Calculated properties

Compound	Symmetry	Theory	Remark	Result
HfRb2Se3	Cmcm, No. 63	r²SCAN+rVV10	-	m*_DOS (electrons) 1.3 m₀; CB effective density of states at 300 K 3.9e+19 cm^-3; energy separation to the next conduction band 0.91 eV; hole eff. mass 0.60 m₀; hole DOS mass mdh 1.5 m₀; Nv at 300 K 4.5e+19 cm^-3
Co5Rh	Cmmm, No. 65	DFT-r2SCAN	-	μ0M 1.77 T; DOS spin polarization at EF -59 %
Ba2SrTc2N6	C2/m	DFT-r2SCAN	-	computed direct gap Eg^dir 1.98 eV
Ca4InN	Cmcm, No. 63	r²SCAN+rVV10	-	volume 26.3 A^3/atom
Ni4Pt	I4/m, No. 87	DFT-r2SCAN	metallic, and in good metals electrons carry most of the heat	bulk modulus divided by modulus of rigidity 2.37; longitudinal wave speed cL 5.33 km/s; shear-wave speed cs 2.77 km/s; mean acoustic wave velocity 3.10 km/s; Debye temperature 408 K; κL,min 1.2 W m-1 K-1
KNa(SH)2	C2/m	DFT-HSE06	-	computed direct gap Eg^dir 4.33 eV; computed Eg (with SOC) 4.33 eV
Y8CP3S4	R-3m	DFT-r2SCAN	-	worst-axis ρ0λ 21.8 ×10⁻¹⁶ Ω m²
As2CsO8U	P-3m1, No. 164	r²SCAN+U	-	modulus of the U atomic spin moment with SO coupling 0.82 μB
CaCu4Pd8	I4/mmm, No. 139	DFT-r2SCAN	-	closest Cu–Cu contact distance 2.47 Å; Pd–Cu nearest-neighbor distance 2.55 Å; closest Pd–Pd contact distance 2.67 Å; Ca–Pd nearest-neighbor distance 3.10 Å
C21H25NO6	P1	r²SCAN+rVV10	-	stiffness matrix element C45 0.2 GPa; stiffness matrix element C46 0.1 GPa; stiffness matrix element C56 1.3 GPa
AuO8P2Ru	P-1, No. 2	DFT-r2SCAN	-	number of 5d electrons per gold atom in filled states 9.2; Au 5d-band center vs. VBM (occupied states) -2.73 eV; number of 4d electrons per ruthenium atom in filled states 5.8; Ru 4d-band center vs. VBM (occupied states) -3.86 eV; number of 3p electrons per phosphorus atom in filled states 1.0; P 3p-band center vs. VBM (occupied states) -6.63 eV
LaCuSn	F-43m	DFT-r2SCAN	-	interband contribution to ε2 at 3 eV 12; interband contribution to ε2 at 5 eV 8.7
AlGa3In	C2/m, No. 12	DFT-r2SCAN	-	EFG tensor eigenvalue Vzz for In 6.00 ×10²¹ V/m²; η of the EFG at In 0.71; modulus of the indium nuclear quadrupole coupling e²Qq/h 112 MHz; max. NQR freq. (In) 17.9 MHz; EFG tensor eigenvalue Vzz for Al -1.35 ×10²¹ V/m²; η of the EFG at Al 0.07
P2SnZr5	I4/mcm, No. 140	DFT-r2SCAN	-	interband contribution to ε2 at 0.5 eV 56; interband contribution to ε2 at 0.75 eV 47; interband contribution to ε2 at 1 eV 37; interband contribution to ε2 at 1.25 eV 28; interband contribution to ε2 at 1.5 eV 23; interband contribution to ε2 at 2 eV 16
CuNi2	Immm, No. 71	DFT-r2SCAN	-	average Bader charge of Ni -0.01 e; average Bader charge of Cu 0.02 e
AcBrHI	R3m, No. 160	DFT-HSE06	-	computed direct gap Eg^dir 4.76 eV; computed Eg (with SOC) 4.42 eV; computed direct band gap with SOC 4.51 eV
Cl12RaSb2	P1, No. 1	r²SCAN+rVV10	-	volume 28.3 A^3/atom
C14H19BO4	P21, No. 4	r²SCAN+rVV10	-	E_form -0.35 eV atom⁻¹
Cl6NaTl2Y	R-3, No. 148	DFT-r2SCAN	-	non-SOC r2SCAN band gap 4.56 eV
Ca2F7Sr	C2/m, No. 12	r²SCAN shifted to the HSE06 gap	-	long-wavelength index of refraction 1.66; high-frequency dielectric constant ε∞ 2.76; refractive index at a wavelength of 589 nm 1.87; long-wavelength birefringence 0.585; birefringence value (Δn) at λ = 589 nm 1.052; direct absorption onset at α = 1 μm⁻¹ 2.85 eV
Fe5Mo	F-43m, No. 216	DFT-r2SCAN	-	average Bader charge of Mo 0.44 e; average Bader charge of Fe -0.09 e
Ag2La3	I4/mmm, No. 139	DFT-r2SCAN	-	volume 30.1 A^3/atom
CrGaO6W	P42nm, No. 102	r²SCAN+U	-	electron effective mass 2.40 m₀
TlCa2MnCl8	P2/m	r²SCAN+U+rVV10	-	electron effective mass me* along the b direction 1.3 m₀; conduction-band effective mass along the [10−1] axis 3.5 m₀